Computed values

Compound; Space group; System; Theory; Remark; Result
MgSeSnTe; #156; -; GLLB-SC; -; m_h* (harmonic average over directions) 0.184 m_0
Hf3O8Zr; #38; -; optB88-vdW; doubtful; m_h* (harmonic average over directions) 1.247 m_0
CuPt-type GaInP2; -; +3% (0001) biaxial strain, out-of-plane dimension fixed; PBEsol; -; "m_h* (harmonic average over directions) 0.195 m_0; strain energy 20.60 meV/atom; average in-plane stress (tensile positive) 4.604 GPa"
As2Ga2InP; #44; (001)-plane biaxial strain: -2%; rSCAN; -; m_h* (harmonic average over directions) 0.133 m_0